Calculated properties

At the DFT-HSE06 level, PdPt2S6 (P-31m) shows a calculated minimum direct band gap of 0.64 eV.